Calculated properties

formula	system	method	remark	lg(k_des/s⁻¹) for gaseous product desorption, T = 250 °C
a-SiO2 with an OH site density of 4.1 sites/nm²	reaction O-H* + Ru(EtCp)2 → O-Ru(EtCp)* + EtCpH (Ru(EtCp)2 = bis(ethylcyclopentadienyl)ruthenium) at a full inhibitor layer of hexamethyldisilazane (bound by SiMe3(NHSiMe3) + H* → SiC3H9* + SiC3H11N; 2.8 per nm²), less one molecule per cell,, A = 1.45 nm², P = 10 Pa	transition-state theory on rev-vdW-DF2//r2SCAN+rVV10	not checked against measurements; one patch of a glass that a learned potential made; the slab has a lower form; with estimated vibrations	10.9